elementary step Ru(CO)4* → Ru(CO)3* + CO* on Ru(0001) in the presence of 7.9 preadsorbed CO per nm², 1.02 nm² cell
functional: harmonic transition-state theory on optB88-vdW//rev-vdW-DF2
remark: the same calculation in rev-vdW-DF2 missed its lab check on clean surfaces' barriers; only an estimate, as no saddle converged; may be too fast, as any rise to the separated fragments isn't counted
base-10 logarithm of the reaction probability per incident gas molecule at 300 °C, if not blocked by the layer: 0.0